DFT results

alpha-tin monosulfide (Pnma, No. 62); r²SCAN+rVV10; Pugh's ratio B/G: 1.50; longitudinal sound velocity vL: 3.48 km s⁻¹; transverse sound velocity: 2.07 km s⁻¹; mean sound velocity vm: 2.29 km s⁻¹; θ_Debye: 235 K; minimum lattice thermal conductivity κ_min: 0.50 W/(m·K) [experiment: longitudinal speed of sound 3715 m/s, or 3.715 km/s (ultrasonic pulse echo), transverse speed of sound 1701 m/s, or 1.701 km/s (ultrasonic pulse echo), Debye temperature 270 K (orthorhombic, 80 K)]
La3AuGa2 (P4/mmm, No. 123); r²SCAN (remark: metallic, and in good metals electrons carry most of the heat); Pugh's ratio B/G: 3.40; longitudinal sound velocity vL: 3.24 km s⁻¹; transverse sound velocity: 1.49 km s⁻¹; mean sound velocity vm: 1.68 km s⁻¹; θ_Debye: 167 K; minimum lattice thermal conductivity κ_min: 0.39 W/(m·K)
ScNiRhPt (Pmmm, No. 47); r²SCAN (remark: metallic, and in good metals electrons carry most of the heat); Pugh's ratio B/G: 2.14; longitudinal sound velocity vL: 5.16 km s⁻¹; transverse sound velocity: 2.77 km s⁻¹; mean sound velocity vm: 3.09 km s⁻¹; θ_Debye: 378 K; minimum lattice thermal conductivity κ_min: 1.0 W/(m·K)
Mn3Cr2O8 (C2/m); r²SCAN+U; Pugh's ratio B/G: 1.57; longitudinal sound velocity vL: 7.23 km s⁻¹; transverse sound velocity: 4.24 km s⁻¹; mean sound velocity vm: 4.70 km s⁻¹; θ_Debye: 640 K; minimum lattice thermal conductivity κ_min: 1.8 W/(m·K)
CaZnVF6 (P-31c, No. 163); r²SCAN+U; Pugh's ratio B/G: 2.75; longitudinal sound velocity vL: 5.68 km s⁻¹; transverse sound velocity: 2.81 km s⁻¹; mean sound velocity vm: 3.15 km s⁻¹; θ_Debye: 397 K; minimum lattice thermal conductivity κ_min: 1.1 W/(m·K)
Sc3MgC4 (Immm, No. 71); r²SCAN (remark: metallic, and in good metals electrons carry most of the heat); Pugh's ratio B/G: 1.28; longitudinal sound velocity vL: 9.18 km s⁻¹; transverse sound velocity: 5.68 km s⁻¹; mean sound velocity vm: 6.27 km s⁻¹; θ_Debye: 812 K; minimum lattice thermal conductivity κ_min: 2.2 W/(m·K)
Sr2YMnS5 (Cmc21); r²SCAN; Pugh's ratio B/G: 2.11; longitudinal sound velocity vL: 4.61 km s⁻¹; transverse sound velocity: 2.49 km s⁻¹; mean sound velocity vm: 2.78 km s⁻¹; θ_Debye: 287 K; minimum lattice thermal conductivity κ_min: 0.64 W/(m·K)
CsRb4I5 (R-3m); r²SCAN+rVV10; Pugh's ratio B/G: 2.19; longitudinal sound velocity vL: 2.32 km s⁻¹; transverse sound velocity: 1.24 km s⁻¹; mean sound velocity vm: 1.38 km s⁻¹; θ_Debye: 112 K; minimum lattice thermal conductivity κ_min: 0.20 W/(m·K)